First-principles data

Q: What does r²SCAN+rVV10 give for Te2Y3Zn [Immm, orthorhombic]?
A: The real part of the dielectric function at 633 nm is 0.87 and the ε″(633 nm) is 9.2.

Task: estimate the DFT (r2SCAN) result for MgNiPt2 [Cmmm, orthorhombic].
Answer: real part of the dielectric function at 633 nm -7.6 and ε″(633 nm) 19

Q: What does DFT (r2SCAN) give for Nb4Rh [Fmmm]?
A: The real part of the dielectric function at 633 nm is -10 and the ε″(633 nm) is 21.

Task: estimate the DFT (r2SCAN) result for ScMg5Ag6 [Immm].
Answer: real part of the dielectric function at 633 nm -16 and ε″(633 nm) 13

Q: What does DFT (r2SCAN) give for Ba3Bi2MgO9 [P-3m1]?
A: The real part of the dielectric function at 633 nm is 4.9 and the ε″(633 nm) is 1.8.

Task: estimate the DFT (r2SCAN) result for NiP2Ru3 [Pmc21, orthorhombic].
Answer: real part of the dielectric function at 633 nm 5.1 and ε″(633 nm) 25

Task: estimate the DFT (r2SCAN) result for La3Ir2Cu2Ge4 [Immm].
Answer: real part of the dielectric function at 633 nm 5.8 and ε″(633 nm) 16

Q: What does DFT (r2SCAN) give for CaLaSi4 [I-4m2]?
A: The real part of the dielectric function at 633 nm is -0.85 and the ε″(633 nm) is 18.

Task: estimate the DFT (r2SCAN) result for CuPd2Pt8 [C2/m, monoclinic].
Answer: real part of the dielectric function at 633 nm -22 and ε″(633 nm) 22

Task: estimate the DFT (r2SCAN) result for Rh3SbSr2 [P63/mmc, hexagonal].
Answer: real part of the dielectric function at 633 nm -2.4 and ε″(633 nm) 16

Task: estimate the DFT (r2SCAN) result for CaGa3Sr [Cmcm, orthorhombic].
Answer: real part of the dielectric function at 633 nm -1.4 and ε″(633 nm) 19

Task: estimate the DFT (r2SCAN) result for AgCu3 [P21/m, monoclinic].
Answer: real part of the dielectric function at 633 nm -11 and ε″(633 nm) 6.3

Task: estimate the DFT (r2SCAN) result for Ca2Ga2Mg2Sr [R-3m, rhombohedral].
Answer: real part of the dielectric function at 633 nm -3.8 and ε″(633 nm) 19

Q: What does DFT (r2SCAN) give for As4BaNi2 [I4/mmm, tetragonal]?
A: The real part of the dielectric function at 633 nm is -3.2 and the ε″(633 nm) is 16.

Task: estimate the r²SCAN+rVV10 result for FLa6NSn2 [Fm-3m, cubic].
Answer: real part of the dielectric function at 633 nm -1.0 and ε″(633 nm) 16

Task: estimate the DFT (r2SCAN) result for Rh5Sc6Si [Cmmm, orthorhombic].
Answer: real part of the dielectric function at 633 nm -4.2 and ε″(633 nm) 8.4

Task: estimate the r²SCAN+rVV10 result for Y5SnSe5 [C2/m].
Answer: real part of the dielectric function at 633 nm 5.1 and ε″(633 nm) 6.2

Task: estimate the DFT (r2SCAN) result for AgSr2Zn [Fm-3m, cubic].
Answer: real part of the dielectric function at 633 nm -3.3 and ε″(633 nm) 4.6

Q: What does DFT (r2SCAN) give for Pd3Zn4 [Immm, orthorhombic]?
A: The real part of the dielectric function at 633 nm is -8.4 and the ε″(633 nm) is 11.

Task: estimate the DFT (r2SCAN) result for Fe2ScZr [P4/mmm, tetragonal].
Answer: real part of the dielectric function at 633 nm 3.3 and ε″(633 nm) 15

Q: What does DFT (r2SCAN) give for Ga2NbNi3 [P4/mmm, tetragonal]?
A: The real part of the dielectric function at 633 nm is 0.34 and the ε″(633 nm) is 11.

Q: What does DFT (r2SCAN) give for pentaniobium trisilicide [I4/mcm, tetragonal]?
A: The real part of the dielectric function at 633 nm is 1.2 and the ε″(633 nm) is 25.

Q: What does DFT (r2SCAN) give for Mo2P3 [C2/m, monoclinic]?
A: The real part of the dielectric function at 633 nm is 9.0 and the ε″(633 nm) is 16.

Q: What does r²SCAN+rVV10 give for S3Se2Sn6Te [C2/m, monoclinic]?
A: The real part of the dielectric function at 633 nm is 15 and the ε″(633 nm) is 27.

Q: What does DFT (r2SCAN) give for Sr2Rh2Ga3 [C2/m]?
A: The real part of the dielectric function at 633 nm is -0.58 and the ε″(633 nm) is 11.

Q: What does DFT (r2SCAN) give for N4NbSc2Zr [P2/m, monoclinic]?
A: The real part of the dielectric function at 633 nm is -8.4 and the ε″(633 nm) is 5.3.

Task: estimate the DFT (r2SCAN) result for CuSnAs2 [I-42d].
Answer: real part of the dielectric function at 633 nm 3.0 and ε″(633 nm) 6.9

Q: What does DFT (r2SCAN) give for Fe5Si [Cmmm, orthorhombic]?
A: The real part of the dielectric function at 633 nm is -3.7 and the ε″(633 nm) is 20.

Task: estimate the DFT (r2SCAN) result for Pd3RuSc4 [P4/mmm, tetragonal].
Answer: real part of the dielectric function at 633 nm -4.2 and ε″(633 nm) 10

Q: What does DFT (r2SCAN) give for CGaHfTi2 [P4/mmm, tetragonal]?
A: The real part of the dielectric function at 633 nm is 17 and the ε″(633 nm) is 15.

Task: estimate the DFT (r2SCAN) result for Mg6Zn7 [R-3m].
Answer: real part of the dielectric function at 633 nm -35 and ε″(633 nm) 26

Q: What does r²SCAN+rVV10 give for PtAsBr [P42/mmc]?
A: The real part of the dielectric function at 633 nm is 5.1 and the ε″(633 nm) is 5.2.